First-principles data

cinnabar-type CdTe, As(Te) defect, 1 out of 12 | PBE+D3(BJ) (remark: doubtful) | energy of substitution: 1.4 eV
CuAu-ordered Ga2PAs (space group #115), C(P) defect, 1 out of 8 | GGA-PBEsol | energy of substitution: 2.5 eV
BiSbSeTe2 (space group R3m), P substituting for Se, 1 in 7 | r2SCAN+D4 (remark: doubtful: it includes the strain energy of another functional's geometry) | energy of substitution: 1.6 eV
Al2LaGe2 (space group #164), Si(Ge) defect, 1 out of 12 | optB86b-vdW (remark: doubtful: it includes the strain energy of another functional's geometry) | energy of substitution: 0.2 eV
Si2GeSn (space group #160), C(Ge) defect, 1 out of 7 | GGA-PBE | energy of substitution: 1.0 eV
TiWSi4 (space group F222), Ta substituting for Ti, 1 in 6 | PET-OMAD-S (machine-learned potential) | energy of substitution: 0.5 eV
Zn2SeTe (space group #156), I(Te) defect, 1 out of 9 | GGA-PBE (remark: doubtful: it includes the strain energy of another functional's geometry) | energy of substitution: 0.8 eV
FeLaSi (space group #129), Co(Fe) defect, 1 out of 8 | PET-OMat-S (machine-learned potential) | energy of substitution: -0.3 eV
ScSbO4 (space group #82), Lu(Sc) defect, 1 out of 8 | r2SCAN+D3(BJ)-ATM | energy of substitution: 0.0 eV
HfZrO4 (space group #115), Ta(Hf) defect, 1 out of 4 | GGA-PBEsol (remark: doubtful) | energy of substitution: 3.7 eV
NiCaH3 (space group #166), Ti(Ca) defect, 1 out of 7 | revTPSS (remark: doubtful: it includes the strain energy of another functional's geometry) | energy of substitution: 2.1 eV
Al3Mg5 (space group #38), Zn(Al) defect (site 2 of 3), 1 out of 24 | MACE-MPA-0 (machine-learned potential) | energy of substitution: -0.1 eV
Mo4S3Te5 (space group Pm), Se substituting for S (site 3 of 3), 1 in 6 | rev-vdW-DF2 | energy of substitution: 0.5 eV
Sn3N4 (space group #159), Ga(Sn) defect (site 1 of 2), 1 out of 12 | SevenNet-0+D3(BJ) (machine-learned potential) | energy of substitution: 0.2 eV
MgIn2Se4 (space group R-3m), Ga substituting for Mg, 1 in 4 | DFT-LDA (remark: doubtful: it includes the strain energy of another functional's geometry) | energy of substitution: 1.9 eV
TiVGe4 (space group F222), Mn substituting for V, 1 in 6 | GGA-PBEsol | energy of substitution: 1.1 eV
Hf3ZrC4 (space group R-3m), Mo substituting for Hf (site 2 of 2), 1 in 12 | GGA-PBE | energy of substitution: 2.0 eV
Ru2Al3 (space group I4/mmm), Ge substituting for Al (next to 9 Al and 5 Ru), 1 in 15 | PET-OMat-S (machine-learned potential) | energy of substitution: 0.3 eV
MoWSTe3 (space group #156), vanadium dopant on a Mo site, 1 out of 4 | DFT-LDA (remark: doubtful: it includes the strain energy of another functional's geometry) | energy of substitution: 0.2 eV
Ga4PAs3 (space group R3m), Si substituting for Ga (site 4 of 4), under -0.5% of biaxial strain in the (0001) plane ({111} on the underlying cubic axes), 1 in 16 | GGA-PBE (remark: doubtful) | energy of substitution: 1.1 eV
Si2GeN4 (space group P21/m), S substituting for N (site 2 of 4), 1 in 16 | PBE+D3 (remark: doubtful: it includes the strain energy of another functional's geometry) | energy of substitution: 4.2 eV
ZnSnTe2 (space group #160), Hg(Zn) defect, 1 out of 7 | MACE-MPA-0+D3(BJ) (machine-learned potential) | energy of substitution: 0.7 eV
Ga3As2Sb (space group P3m1), Ge substituting for Sb, 1 in 4 | GGA-PBEsol | energy of substitution: 0.3 eV
YMg4Ca (space group #216), Mn(Mg) defect, 1 out of 16 | r²SCAN | energy of substitution: 0.4 eV
SnSi2CGe2 (space group #1), Bi(Sn) defect (next to 2 C and 2 Ge), 1 out of 6 | r²SCAN | energy of substitution: 0.2 eV
Ge3Si4 (space group #44), P(Si) defect (site 6 of 8), 1 out of 16 | DFT-LDA | energy of substitution: 0.2 eV
Bi3SbTe6 (space group #8), P(Te) defect (site 3 of 6), 1 out of 18 | PET-OMat-S (machine-learned potential) (remark: doubtful: it includes the strain energy of another functional's geometry) | energy of substitution: 1.2 eV
AlGaInAs3 (space group #8), Sn(Ga) defect (site 2 of 2), 1 out of 6 | SevenNet-l3i5 (machine-learned potential) | energy of substitution: 0.6 eV
TiP-type ZrAs, P(As) defect (site 1 of 2), 1 out of 16 | GGA-PBEsol | energy of substitution: -0.8 eV
Zr2CN (space group #123), S(N) defect, 1 out of 8 | GGA-PBE | energy of substitution: 1.7 eV
delafossite AgAlO2 (space group R-3m), In substituting for Al, 1 in 7 | GGA-PBE | energy of substitution: 4.3 eV
Ga2InYN4 (space group #82), Ca(Y) defect, 1 out of 4 | GGA-PBEsol | energy of substitution: 2.7 eV